Computed values

crystal & space group & functional & distance to the next valence band [eV] \\
\hline
C$_{7}$H$_{15}$ClN$_{2}$O & P2$_{1}$ & r2SCAN+rVV10 & 0.00 \\
Ba$_{2}$As$_{6}$O$_{11}$ & P$\bar{1}$ & DFT (r2SCAN) & 0.00 \\
C$_{17}$H$_{16}$N$_{2}$S & P$\bar{1}$ & r2SCAN+rVV10 & 0.06 \\
C$_{9}$H$_{15}$NO$_{3}$ & P2$_{1}$ & r2SCAN+rVV10 & 0.00 \\
C3H12NNaO8P2 & P-1 & r2SCAN+rVV10 & 0.25 \\
C$_{12}$H$_{8}$N$_{2}$O$_{4}$S & C2/c & r2SCAN+rVV10 & 0.10 \\
Rb$_{3}$KAg$_{2}$Sb$_{2}$ & Pm & r2SCAN+rVV10 & 0.11 \\
ZnGa$_{2}$TeS$_{3}$ & P1 & DFT (r2SCAN) & 0.28 \\